PBEsol predicts that the band of the rock of CH3 bonded to three Ru (the lower in wavenumber of 2 such; one mode per cell) at the reacting site after the step OMe* → O* + CH3* (earlier: OMe is adsorbed alone) on bare Ru(0001) (1.0 nm² cell) (remark: not checked against measurements; the product may have lower forms) has an I_IR per cell (E ⊥ surface) of 0.0 km/mol.
PBEsol gives the band of the Hf-O stretch of O bonded to Hf and Zr (mixed with the Zr-O stretch of O bonded to Hf and Zr; one mode per cell) at the reacting site after the step Zr-O-H* + HfCl4 → Zr-O-HfCl3* + HCl (earlier: ZrCl4 binds at O-H and loses Cl as HCl, then H2O replaces the grafted group's Cl with OH, releasing HCl (three times)) on α-cristobalite SiO2(101) surface with 4.9 single silanol groups per nm² (1.6 nm² supercell) (remark: not checked against measurements; the product may have lower forms; less sure, as it couples to atoms that were held; rough, from few k-points) a total in-plane IR intensity per cell (both components added) of 79 km/mol.
PBEsol predicts that the band of the rock of CH2 bonded to C and Si (mixed with the rock of CH2 bonded to two C; the lower in wavenumber of 2 such; one mode per cell) at the reacting site after the step O-H* + Si(nPr)Cl3 → O-Si(nPr)Cl2* + HCl on OH-covered monoclinic HfO2(-111) (2.3 terminal OH nm⁻², 2.3 bridging OH nm⁻²) (1.3 nm² supercell) (remark: not checked against measurements; the product may have lower forms) has an I_IR per cell (E ⊥ surface) of 8.8 km/mol.
rev-vdW-DF2 gives the band of the O-H stretch of hydrogen-bonded OH bonded to Ga and Hf (one mode per cell) at the reacting site after the step O-HfCl3* + H2O → O-HfCl2(OH)* + HCl (earlier: HfCl4 binds at O-H and loses Cl as HCl) on a-InGaZnO4 terminated by OH at an areal density of 6.9 nm⁻² (1.2 nm² supercell) (remark: not checked against measurements; one small patch, and a learned potential made the glass; other bonds also changed, which the equation doesn't show; the product may have lower forms) an I_IR per cell (E ⊥ surface) of 4.1 km/mol.
r²SCAN+rVV10 predicts that the band of the bend of OH bonded to Si (4 modes per cell) at the reacting site before the step O-H* + Hf(NMe2)4 → O-Hf(NMe2)3* + HNMe2 on (0001) face of beta-Si3N4 carrying 6.0 OH sites and 6.0 NH sites per nm² (1.5 nm² supercell) (remark: not checked against measurements) has an I_IR per cell (E ⊥ surface) of 97 km/mol.
rev-vdW-DF2 gives the band of the C-C stretch of CH bonded to two C, Mo and Pt (mixed with the bend of CH bonded to two C and three Mo; skeletal bend at CH bonded to two C and three Mo; the lower in wavenumber of 2 such; one mode per cell) at the reacting site after the step Pt(MeCp)Me3 → Pt(MeCp)Me2* + Me* on bare Mo(110) surface (1.1 nm² supercell) (remark: not checked against measurements; other bonds also changed, which the equation doesn't show; the product may have lower forms) an I_IR per cell (E ⊥ surface) of 1.3 km/mol.
r²SCAN+rVV10 predicts that the band of the antisymmetric Si-H stretch of SiH3 bonded to Ge (2 modes per cell) at the reacting site after the step Si2H6(g) → SiH3* + SiH3* (at two bonded surface atoms (bare Ge and bare Ge)) on (110)-oriented silicon with hydrogen surface termination outside the reaction site (1.3 nm² supercell) (remark: not checked against measurements; the product may have lower forms) has an I_IR per cell (E ⊥ surface) of 2.3 km/mol.
PBEsol gives the band of the Ir-C stretch of CH2 bonded to C and Ir (one mode per cell) at the reacting site before the step Et* + H* → C2H6 (earlier: C2H6 dissociates at a bond to H) on bare Ir(111) (1.0 nm² cell) (remark: not checked against measurements) an I_IR per cell (E ⊥ surface) of 0.3 km/mol.
r²SCAN+rVV10 gives the band of the O-H stretch of OH bonded to two La (one mode per cell) at the reacting site after the step O-H* + HfCl4 → O-HfCl3* + HCl on hydroxylated hexagonal La2O3(0001), with 10.0 OH per nm² (1.2 nm² cell) (remark: not checked against measurements; one of several forms of this termination; the product may have lower forms) an I_IR per cell (E ⊥ surface) of 7.2 km/mol.
rev-vdW-DF2 gives the band of the bend of OH bonded to two Ga (mixed with the Ga-O stretch of OH bonded to Ga; the 6th highest in wavenumber of 6 such; 2 modes per cell) on hydroxylated β-Ga2O3(010), with 5.8 terminal OH and 5.8 bridging OH per nm² (1.4 nm² cell) (remark: not checked against measurements) an I_IR per cell (E ⊥ surface) of 7.2 km/mol.